DFT results

When the (11-20) W2Ag surface in #164 (6.9 Å film) is calculated with PBE, the ⟨d_NN⟩ is 2.651 angstrom, the slab thickness d between the centres of the outermost atoms is 5.241 angstrom and the minimum interatomic distance is 2.643 angstrom. We ran PBE on a sheet of Ge4H (with Cl for the outermost H) and found that its ⟨d_NN⟩ is 2.364 angstrom, its thickness d from the bottommost to the topmost atom is 15.16 angstrom and its nearest-neighbour distance from a substitution site to the rest of the slab is 2.181 angstrom. We ran r²SCAN on the (010) TiNbCN surface in #12 (4.6 Å film) and found that its ⟨d_NN⟩ is 2.102 angstrom, its slab thickness d between the centres of the outermost atoms is 3.173 angstrom and its minimum interatomic distance is 2.042 angstrom. We ran PBE+D3(BJ) on a 2D sheet of HfTe2 in #164 (4 layers) and found that its ⟨d_NN⟩ is 2.872 angstrom, its thickness d from the bottommost to the topmost atom is 23.42 angstrom and its average layer spacing d_avg is 6.607 angstrom. When the (001) Ta3Ge4Si2 surface in #5 (20.0 Å film) is calculated with PBEsol, the ⟨d_NN⟩ is 2.593 angstrom, the slab thickness d between the centres of the outermost atoms is 18.39 angstrom and the minimum interatomic distance is 2.552 angstrom. We ran r²SCAN on the (11-20) Sn3SSeTe surface in #156 (8.5 Å film) and found that its ⟨d_NN⟩ is 2.732 angstrom, its slab thickness d between the centres of the outermost atoms is 6.880 angstrom and its minimum interatomic distance is 2.592 angstrom. When a sheet of Mo2Se3Te in Pmc21 (2 layers) is calculated with PBE+D3(BJ), the ⟨d_NN⟩ is 2.560 angstrom, the thickness d from the bottommost to the topmost atom is 10.12 angstrom and the average layer spacing d_avg is 6.555 angstrom. When the (100) orthorhombic SrZrO3 surface in #62 (8.7 Å film) is calculated with r²SCAN, the ⟨d_NN⟩ is 2.121 angstrom, the slab thickness d between the centres of the outermost atoms is 7.667 angstrom and the minimum interatomic distance is 1.925 angstrom. We ran PBEsol on the (010) surface of CdAs in Pbca (7.8 Å film) and found that its ⟨d_NN⟩ is 2.551 angstrom, its slab thickness d between the centres of the outermost atoms is 5.488 angstrom and its minimum interatomic distance is 2.477 angstrom. We ran PBE+D3(BJ) on a 2D sheet of YLuCl6 in #5 (1 layer) and found that its ⟨d_NN⟩ is 2.604 angstrom, its thickness d from the bottommost to the topmost atom is 2.955 angstrom and its unit-cell parameter a is 6.768 angstrom. We ran LDA on the (100) FeCoNi surface in #44 (6.0 Å film) and found that its ⟨d_NN⟩ is 2.335 angstrom, its slab thickness d between the centres of the outermost atoms is 4.677 angstrom and its minimum interatomic distance is 2.288 angstrom. When the (110) surface of FeGa in Pm-3m (6.1 Å film) is calculated with r²SCAN, the ⟨d_NN⟩ is 2.538 angstrom, the slab thickness d between the centres of the outermost atoms is 4.850 angstrom and the minimum interatomic distance is 2.512 angstrom. We ran PBEsol on the (11-20) AuNiPdSn surface in #156 (4.0 Å film) and found that its ⟨d_NN⟩ is 2.511 angstrom, its slab thickness d between the centres of the outermost atoms is 2.481 angstrom and its minimum interatomic distance is 2.494 angstrom. When the (010) ZrNb2 surface in #69 (4.9 Å film) is calculated with PBE, the ⟨d_NN⟩ is 2.802 angstrom, the slab thickness d between the centres of the outermost atoms is 2.470 angstrom and the minimum interatomic distance is 2.719 angstrom. We ran PBEsol on the (100) YNi2Si2 surface in #139 (5.9 Å film) and found that its ⟨d_NN⟩ is 2.369 angstrom, its slab thickness d between the centres of the outermost atoms is 4.129 angstrom and its minimum interatomic distance is 2.190 angstrom. We ran PBE on the (100) HfPtSi2 surface in #31 (6.2 Å film) and found that its ⟨d_NN⟩ is 2.546 angstrom, its slab thickness d between the centres of the outermost atoms is 4.434 angstrom and its minimum interatomic distance is 2.427 angstrom. When a (10-10) slab of TaN (about 8 Å thick, with Nb for the outermost Ta) is calculated with PBEsol, the ⟨d_NN⟩ is 2.075 angstrom, the thickness d from the bottommost to the topmost atom is 5.610 angstrom and the nearest-neighbour distance from a substitution site to the rest of the slab is 2.059 angstrom. When a 2D sheet of FeCl2 in #166 (2 layers) is calculated with rev-vdW-DF2, the ⟨d_NN⟩ is 2.449 angstrom, the thickness d from the bottommost to the topmost atom is 8.725 angstrom and the average layer spacing d_avg is 5.900 angstrom. We ran PBE on a (001) slab of In (about 12 Å thick, with Au for the outermost In) and found that its ⟨d_NN⟩ is 2.744 angstrom, its thickness d from the bottommost to the topmost atom is 8.269 angstrom and its nearest-neighbour distance from a substitution site to the rest of the slab is 2.737 angstrom. When the (001) surface of LiInO2 in I41/amd (9.3 Å film) is calculated with PBEsol, the ⟨d_NN⟩ is 2.163 angstrom, the slab thickness d between the centres of the outermost atoms is 7.040 angstrom and the minimum interatomic distance is 2.153 angstrom. We ran PBEsol on a (110) slab of HfCo (about 9 Å thick) (remark: doubtful) and found that its ⟨d_NN⟩ is 2.581 angstrom and its thickness d from the bottommost to the topmost atom is 6.676 angstrom. When the (100) Hf4CN surface in #65 (11.4 Å film) is calculated with PBE, the ⟨d_NN⟩ is 2.235 angstrom, the slab thickness d between the centres of the outermost atoms is 10.35 angstrom and the minimum interatomic distance is 2.182 angstrom. We ran PBEsol on the (110) surface of TiNbC2 in P4/mmm (6.6 Å film) and found that its ⟨d_NN⟩ is 2.130 angstrom, its slab thickness d between the centres of the outermost atoms is 4.490 angstrom and its minimum interatomic distance is 2.072 angstrom. When a sheet of In4Ga2TeSe5 in Cm (1 layer) is calculated with r²SCAN+D3(BJ), the ⟨d_NN⟩ is 2.582 angstrom, the thickness d from the bottommost to the topmost atom is 5.437 angstrom, the unit-cell parameter a is 3.977 angstrom and the length of lattice vector b is 20.63 angstrom. We ran PBEsol on the (100) surface of HfTi in C2 (6.6 Å film) and found that its ⟨d_NN⟩ is 2.829 angstrom, its slab thickness d between the centres of the outermost atoms is 5.157 angstrom and its minimum interatomic distance is 2.737 angstrom. We ran PBE on the (11-20) Hf2Zr2N3 surface in #160 (6.4 Å film) and found that its ⟨d_NN⟩ is 2.123 angstrom, its slab thickness d between the centres of the outermost atoms is 4.946 angstrom and its minimum interatomic distance is 2.032 angstrom. We ran PBE on a (0001) slab of AlN (about 15 Å thick, with Ga for the outermost Al) and found that its ⟨d_NN⟩ is 1.914 angstrom, its thickness d from the bottommost to the topmost atom is 12.83 angstrom and its nearest-neighbour distance from a substitution site to the rest of the slab is 1.914 angstrom. When the (001) surface of SnTe2 in Pa-3 (7.5 Å film) is calculated with PBEsol, the ⟨d_NN⟩ is 2.799 angstrom, the slab thickness d between the centres of the outermost atoms is 4.923 angstrom and the minimum interatomic distance is 2.753 angstrom. We ran LDA on the (100) surface of Nb2MoN3 in Cmcm (4.4 Å film) and found that its ⟨d_NN⟩ is 2.016 angstrom, its slab thickness d between the centres of the outermost atoms is 2.786 angstrom and its minimum interatomic distance is 1.996 angstrom. When the (110) zinc-blende ZnS surface in #216 (3.8 Å film) is calculated with PBEsol, the ⟨d_NN⟩ is 2.238 angstrom, the slab thickness d between the centres of the outermost atoms is 2.204 angstrom and the minimum interatomic distance is 2.238 angstrom. When the (010) surface of marcasite-type FeSe2 in Pnnm (11.6 Å film) is calculated with r²SCAN (remark: doubtful), the ⟨d_NN⟩ is 2.328 angstrom, the slab thickness d between the centres of the outermost atoms is 10.19 angstrom and the minimum interatomic distance is 2.252 angstrom. We ran r²SCAN+D3(BJ) on a 2D sheet of AgBiPCl in #160 (3 layers) and found that its ⟨d_NN⟩ is 2.665 angstrom, its thickness d from the bottommost to the topmost atom is 19.11 angstrom and its average layer spacing d_avg is 7.282 angstrom.